Calculated properties

At the r2SCAN meta-GGA level, BiSnSbO6 in P312 shows a D$_{calc}$ of 7.34 g cm⁻³, a decomposition energy (negative if stable) of 30 meV atom⁻¹ and a crystal binding energy relative to isolated atoms of 4.40 eV/atom.

According to r2SCAN+rVV10, Bi$_{2}$SnS$_{4}$ in P6$_{3}$mc has a B$_{0}$ of 40 GPa.

At the r2SCAN+rVV10 level, rubidium germanium iodide (RbGeI$_{3}$) in Pna2$_{1}$ shows a D$_{calc}$ of 4.40 g cm⁻³, a decomposition energy (negative if stable) of 9 meV atom⁻¹ and a crystal binding energy relative to isolated atoms of 2.73 eV/atom.

At the HSE06 hybrid DFT level, LaGaN$_{2}$ in P2$_{1}$2$_{1}$2$_{1}$ shows a theoretical E$_{g}$ (direct) of 3.21 eV.